Calculated properties

Task: estimate the PBEsol result for cubic Ta<sub>3</sub>NbCo<sub>8</sub>Ga<sub>4</sub> (Pm-3m) (magnetic moments reversed on every other (001) plane).
Answer: volume 12.5 Å³ per atom

Task: estimate the r2SCAN result for hexagonal Cu<sub>3</sub>Al (P6<sub>3</sub>/mmc) ((10-10) in-plane biaxial strain of -2.25%).
Answer: lattice constant c 4.093 Å, density 7.671 g/cm³, mean distance to the nearest neighbour 2.515 Å, shortest distance from Cu to its first shell of neighbours 2.509 Å, longest distance from Cu to its first shell of neighbours 2.627 Å and strain normal to the (10-10) plane 2.158 %